Computed values

| formula | system | method | remark | quadrupole coupling C_Q of ⁷¹Ga [MHz] |
|---|---|---|---|---|
| non-crystalline InGaZnO4 formed by cooling at 270 kelvin per picosecond | Ga atom (bonded to 4 O; 3.62 Å from the defect) at an O vacancy holding two H (charge 0; as two H on metals; the missing O was bonded to 2 In and 1 Ga; nearest metals Ga at 1.8 Å, In at 2.3 Å, Zn at 2.8 Å, In at 2.9 Å and Zn at 3.5 Å) | HSE06 on r²SCAN geometries | such values missed their lab check; a learned potential made the glass; includes a lasting rearrangement of the glass; the sign means little, as η is near 1 | 8.9 |